rev-vdW-DF2 run on CH2OH adsorbed on Mo(110) precovered with 3.6 PF3 per nm², 1.12 nm² cell finished: closest C(ads)–Mo(surf) contact = 2.26 Å, closest O(ads)–Mo(surf) contact = 2.24 Å, longest C-H bond length in the adsorbate = 1.13 Å, C-O bond length of the adsorbed species = 1.49 Å, O-H bond length of the adsorbed species = 0.98 Å